crystal, space group, system, functional, remark, net magnetization [μB/atom]
rhombohedral calcium plutonium oxide CaPuO₄, "R-3m, rhombohedral", -, DFT-HSE06, -, 0.33
orthorhombic intermetallic CoPt₃Ni₃, "Imm2, orthorhombic", "(010) surface plane, 5.4 Å film", DFT-PBEsol, -, 0.75
monoclinic titanium tantalum oxide TiTaO₄, "P2/c, monoclinic", -, DFT-r2SCAN, -, 0.17
tetragonal intermetallic Mo₆Co, "I4/mmm, tetragonal", -, DFT-r2SCAN, -, 0.43
tetragonal intermetallic ScFeAl₂, "P4/mmm, tetragonal", "(110) surface plane, 4.1 Å film", DFT-r2SCAN, -, 0.52
monoclinic magnesium copper fluoride Mg₂CuF₈, "C2/m, monoclinic", -, DFT-HSE06, -, 0.09
cubic rubidium potassium manganese fluoride RbKMnF₆, "F-43m, cubic", "(110) surface plane, 5.9 Å film", DFT-PBEsol, -, 0.33
orthorhombic europium magnesium silicide EuMg₂Si₂, "Fmmm, orthorhombic", -, DFT-PBEsol, -, 1.41
monoclinic intermetallic CoPt₃Ni₂, "C2/m, monoclinic", "(100) surface plane, 19.4 Å film", r²SCAN+rVV10, -, 0.83
cubic intermetallic VMn₂Co, "Fm-3m, cubic", "(110) surface plane, 4.0 Å film", MS-PBEl, doubtful, 1.54
CoPt5, -, "(110) film, about 8 Å thick ({100} on the underlying cubic axes), with Ir for the outermost Co", DFT (LDA), -, 0.27
tetragonal intermetallic Fe₅Ir, "P4/mmm, tetragonal", -, r²SCAN+rVV10, -, 2.46